How well do first-principles methods describe Nb2GaC MAX phase (P63/mmc)?

### Density
| source | value | notes |
|---|---|---|
| r2SCAN | 7.69 g/cm³ | calculated |
| PBE | 7.638 g/cm³ | calculated |
| PBEsol | 7.836 g/cm³ | calculated |
| r2SCAN+rVV10 | 7.74 g/cm³ | calculated |
| expt. | 7.73 g/cm³ | theoretical density from lattice parameters |

### Lattice constant a
| source | value | notes |
|---|---|---|
| PBE | 3.143 Å | calculated |
| r2SCAN | 3.138 Å | calculated |
| PBEsol | 3.118 Å | calculated |
| expt. | 3.13 Å | H phase (Cr2AlC type) |
| expt. | 3.131 Å | Cr2AlC type |

### Lattice constant c
| source | value | notes |
|---|---|---|
| r2SCAN | 13.55 Å | calculated |
| PBE | 13.61 Å | calculated |
| PBEsol | 13.46 Å | calculated |
| expt. | 13.56 Å | - |